Calculated properties

O vacancy near the amorphous Al2O3/amorphous InGaZn4O7 interface, at a depth of 4.1 Å in amorphous Al2O3 from interface 1, 3-fold coordinated by Al by TASK (remark: one site in one model; one charge is only metastable; not converged with the cell's size; the same calculation in HSE06 missed its lab check) -> (+1/0) charge transition level above the a-InGaZn4O7 VBM 2.54 eV